Simulation summary

At the harmonic transition-state theory on RPBE//rev-vdW-DF2 level, the reaction CHCCCHO* + O* → CHCCCO* + OH* on Ir(100) shows a log10 of the site-normalized forward rate constant in s⁻¹ at unit coverages, 200 °C of 6.4, a log10 of the site-normalized forward rate constant in s⁻¹ at unit coverages, 300 °C of 7.7, a log10 of the site-normalized forward rate constant in s⁻¹ at unit coverages, 400 °C of 8.7 and a log10 of the reverse reaction rate per site in s⁻¹ at unit coverages and 300 °C of 2.7.
According to r²SCAN ΔSCF on r²SCAN+rVV10 geometries, a C atom (bonded to 3 H and N; one of 6 alike) of intact adsorbed Sb(NMe2)3 on bare Cu(111) (coverage 1.14 per nm²) (remark: its lab check passed, but had no case like this) has a binding energy of the C 1s photoemission line (zero at the Fermi level, calibrated using one measured line) of 284.95 eV.
According to transition-state theory on r²SCAN+rVV10, the reaction O-H* + Zr(OMe)4 → O-Zr(OMe)3* + MeOH (first ligand exchange) on hydroxylated monoclinic ZrO2(-111), with 4.5 bridging OH per nm² (1.33 nm² cell) (remark: this method missed its lab check on barriers; the products lie above the transition state) has a log_10 k(100 °C) for barrier crossing by the adsorbed reactant (k in s⁻¹) of 3.5, a log_10 k(200 °C) for barrier crossing by the adsorbed reactant (k in s⁻¹) of 5.3, a log_10 k(300 °C) for barrier crossing by the adsorbed reactant (k in s⁻¹) of 6.4 and a log_10 k(400 °C) for barrier crossing by the adsorbed reactant (k in s⁻¹) of 7.2.
At the PBEsol level, a random distribution of Ni on the Co sublattice of CoSi2 (Fm-3m) (Co-site fraction 17%, overall site fraction 5.8/100) shows a D_calc of 5.08 g/cc and a relative volume difference from the pristine crystal with the same number of sites (uncertain by 0.5 percentage points or more) of 0.3 %.
According to r2SCAN, an In atom (bonded to 6 O at 2.11 to 2.49 Å) in amorphous indium gallium zinc oxide with an atomic ratio of In:Ga:Zn = 5:1:3 (quenched structure 5, no defects) (remark: such values missed their lab check, which had only other elements; a learned potential made the glass) has a ¹¹⁵In C_Q of 323 MHz and an asymmetry parameter η of the electric field gradient tensor of 0.40.
According to ωB97M-V/C-PCM//B3LYP-D4, the aqueous cleavage of the In-O bond of In(OH)2(H2O)-OSn(OH)3 (a cluster model of an oxide of In, Ga, Zn or Sn, such as IGZO or ITO) by F⁻ (3 extra explicit H2O, [etchant] = 1 M, incoming ligand coordinates to the metal first) (remark: this method missed its lab check; the change with temperature is unreliable; the metal has fewer neighbors than in many solids, so may react far more easily than its film; the metal may hold too few waters; ωB97M-V's barriers on metals are below measured ones; forms with a further bridge, which can be much lower, were left out) has a log10 of the per-bond transition state theory rate in s⁻¹ at 80 °C in 1 M etchant of 6.9.
At the LAK ΔSCF on r²SCAN geometries level, a Hf atom (bonded to 6 O at 2.03 to 2.29 Å; 2.2 Å from the defect's centre; 3.2 Å into the monoclinic HfO2(010) from the electrode's outer plane) at an O vacancy (4.3 Å into the monoclinic HfO2(010) from the electrode's outer plane) in a stack of Mo(110)/m-HfO2(010)/Mo(110) stack with 5.6 extra O atoms per nm² (remark: atoms' shifts narrowly missed their lab check; one small model of the interface; a lower structure may be missing; the shift's zero is unsure by a few tenths of an eV; the frozen core made Hf's shifts 21% too large in test molecules) shows a Hf 4f CLS vs. the average BE 3–5.5 Å from the metal in defect-free m-HfO2(010) of -0.56 eV.
At the ωB97X-D3(BJ) level, gaseous Hf(NMe2)3(O2CH)⁻ (doublet, anion of: tris(dimethylamido)(formato)hafnium) (remark: the ion is at best metastable) shows a zero point energy (ZPE) of 7.210 eV.
According to r²SCAN+rVV10, the etch step (*Ge)GeHCl2 → *GeCl + GeHCl(g) (GeHCl leaving) on hydrogen-terminated germanium (111) with one Ge-H bond per top-layer atom (1.25 nm² slab model) has a zero-point correction to the reaction energy to the separated products of -0.08 eV.
According to PW6B95-D3(BJ)//ωB97X-D3(BJ), the reactant complex of the gas-phase abstraction Rh(Me-amd)(CO)2 + F → Rh(CH3NC(CH2)NCH3)(CO)2 + HF (doublet; Me-amd: N,N'-dimethylacetamidinate) (remark: not checked against measurements) has a H_rel (298 K, separated reactants as zero) of -218.5 kJ/mol.
At the r²SCAN+rVV10 level, a parallel bilayer of CdI2-type ZnBr2 on HfSe2 with its upper layer shifted 7/12 of the cell's long diagonal from AbC CaB stacking (site labels read bottom to top with capitals for anions, layers strained to one common lattice, AbC AbC stacking at 1/3) (remark: not checked against measurements) shows a ΔE relative to AbC AbC stacking of 13.57 meV per unit cell, an interlayer distance between facing atomic planes of 3.330 Å and a potential step (top vacuum minus bottom vacuum) of 58.9 mV.
At the transition-state theory with Eckart tunneling on CCSD(T)//ωB97X-D3(BJ) level, the gas-phase reaction Nb(CH3)3Cl2 + CH3OH → Nb(CH3O)(CH3)3Cl + HCl (remark: the same calculation in ωB97M-V missed its lab check on rates; its basis overbinds saddles with such heavy atoms, so the barrier is probably too low) shows a log10(k∞/cm³ molecule⁻¹ s⁻¹) at 100 °C of -17.2, a log10(k∞/cm³ molecule⁻¹ s⁻¹) at 200 °C of -16.6, a log10(k∞/cm³ molecule⁻¹ s⁻¹) at 300 °C of -16.1 and a log10(k∞/cm³ molecule⁻¹ s⁻¹) at 400 °C of -15.7.
According to ωB97X-D3(BJ), the gas-phase reaction WBr5 + HI → WBr4I + HBr has a ΔS_rxn at 298 K and 1 bar of 0.3 J/(mol K) and a ΣZPE(products) − ΣZPE(reactants) of 1.0 kJ/mol.
At the LAK ΔSCF on r²SCAN geometries level, an O atom (neighbours Zn at 1.92 Å (which has 4 O), Zn at 1.95 Å (3 O), Zn at 1.98 Å (4 O), Zn at 2.05 Å (4 O); 2.71 Å from the defect) at an O vacancy (charge 0; the missing O was bonded to 1 In and 3 Zn; nearest metals Zn at 1.5 Å, Zn at 1.5 Å, In at 2.1 Å, Zn at 2.5 Å and Zn at 3.0 Å) in amorphous In-Zn-O with In:Zn = 1:3 (remark: not checked against measurements; a learned potential made the glass; it may ionize in a larger cell) shows a ΔBE(O 1s) relative to the O mean in the defect-free film of -0.20 eV.
According to r²SCAN+rVV10, the etch step CCl4(g) → CCl3 (on 2 Ti) + Cl (on 1 Ti), where the CCl3 is held only through its Cl, with no bond from its C to the surface (CCl4 breaking its C-Cl bond) on clean TiC(100) surface (A = 1.21 nm² per surface cell) has a qTS(Ti) of the reacting atom (Bader) of 1.84 e, a qTS(C) of the reacting atom (Bader) of 0.45 e and a qTS(Cl) of the reacting atom (Bader) of -0.49 e.
According to HSE06+D3(BJ)//r²SCAN+rVV10, a single Bi atom adsorbed on monolayer 1T-SnS2 (no reaction with the surface) (remark: the same calculation in r2SCAN+rVV10 missed its lab check; the intact adatom is only metastable) has an energy gain on adsorption of an isolated atom, E(slab) + E(free atom) − E(adatom/slab) of 0.75 eV.
At the HSE06 level, a pair made of Al incorporated on the Hf sublattice and W incorporated on the Hf sublattice in m-HfO2 (charge -2, spin 3/2, about C1 symmetry, nucleus: O with 3 Hf at 2.07 to 2.12 Å, 2.8 Å from the atom with the most spin) shows an isotropic ¹⁷O hyperfine constant A_iso of -11.4 MHz, a uniaxial hyperfine constant b of the oxygen-17 nucleus (A∥ = a + 2b) of -1.61 MHz, a ¹⁷O quadrupole coupling constant of 1.97 MHz, a ηQ of 0.41, an atomic spin population (Voronoi partitioning) of 0.051 electrons and a PAW-sphere s spin population of the atom of 0.004 electrons.
At the r²SCAN ΔSCF on r²SCAN+rVV10 geometries level, a surface Al atom (bonded to 4 N, and to Zr of the adsorbate; 1.0 Å below the adsorbate-free surface's top heavy atom) beside reacted ZrCp(NMe2)3 (split into C9H17N2Zr (on Al and N) and C2H6N (on Al)) on clean AlN(10-10) surface (adsorbate coverage of 0.59 per nm²) (remark: its lab check passed, but had no case like this; its calibration, in a metal, may not carry over; other products may be lower) shows a BE(Al 2p3/2) relative to E_vac of the surface prior to adsorption (single-line experimental calibration) of 77.73 eV.
At the r²SCAN on r²SCAN+rVV10 geometries level, Re-doped 2H-MoSe2 (P63/mmc) with 4.17% of Mo sites substituted (6.7×10²⁰ cm⁻³) (charge-neutral periodic doped supercell of the layered bulk, at the pristine r2SCAN+rVV10 lattice parameters) (remark: the same calculation in HSE06 missed its lab check) shows a relative change in optical effective mass due to spin-orbit coupling for the undoped host with rigid bands at the same electron density of 0.0 %.
According to r²SCAN on HSE06 geometries, a pair made of Ti incorporated on the Hf sublattice and a vacancy on the Si sublattice in hafnon (HfSiO4) (charge -1, spin 1/2, about C2v symmetry, nucleus: O with 1 O at 1.31 Å and 2 Hf at 2.14 to 2.81 Å, with the most spin, mean of 2 alike) has an atomic spin population (Voronoi partitioning) of 0.491 electrons.
At the r2SCAN level, interstitial Rh (Rh_i) diffusion in W (Pm-3n) shows a Q_Bader(Rh), lowest-energy state of -1.19 e, a μ(Rh) in the lowest-energy state of 0 Bohr magnetons, a relaxation volume in the lowest-energy state of 21.3 Å3 and a d_min(Rh-W) in the lowest-energy configuration of 2.31 Å.
According to rev-vdW-DF2, the reaction 7 Al(C2H5)3(g) + ZrF4(g) → ZrAl3(s) + 4 Al(C2H5)2F(g) + 13 C2H4(g) + 13/2 H2(g) (remark: this method missed its lab check, putting depositions too far uphill) has an electronic reaction energy ΔEr of 10.23 eV, a free energy change of the reaction at 200 °C, 1 bar of each gas of -1.12 eV, a free energy change of the reaction at 300 °C, 1 bar of each gas of -3.12 eV and a free energy change of the reaction at 400 °C, 1 bar of each gas of -5.09 eV.
According to HSE06, Be on Si's site next to vanadium (V, which isn't a vacancy) on Si's site in 4H-SiC (P63mc) (4H polytype, charge -2, spin 1/2, on the hexagonal site of Si and the quasi-cubic site of Si, about Cs symmetry, nucleus: C with 2 Si at 1.83 Å, 1 V at 1.85 Å and 1 Be at 1.96 Å, 1.85 Å from the atom with the most spin) has an isotropic ¹³C hyperfine coupling constant of -24.8 MHz, a b(¹³C) (where A∥ = a + 2b) of -3.25 MHz, an atomic spin population (Voronoi partitioning) of -0.067 electrons, a PAW-sphere s spin population of the atom of -0.005 electrons and a net p-electron spin within the atom's projector augmented-wave sphere of -0.046 electrons.
At the HSE06 ΔSCF on r²SCAN+rVV10 geometries level, a C atom (in a molecule with no bond to the surface; bonded to H and 2 N) of intact adsorbed imidazole on α-cristobalite SiO2(101) slab terminated by 2.4 Me3SiO and 2.4 OH groups per nm² of surface (adsorbate coverage of 0.61 per nm²) (remark: its lab check passed, but had no case like this; one of several forms of this termination) shows a BE(C 1s) relative to E_vac of the surface prior to adsorption (single-line experimental calibration) of 291.22 eV.